formula, system, theory, surface deformation energy [eV], adsorbate contribution to the deformation energy [eV], interaction energy of the deformed adsorbate and surface [eV], change in nonlocal dispersion energy on adsorption [eV]
PMe3 adsorbed on α-cristobalite SiO2(101) with 4.9 single silanols per nm², "coverage 0.61 per nm², intact", r²SCAN+rVV10, 0.15, 0.03, -0.87, -0.23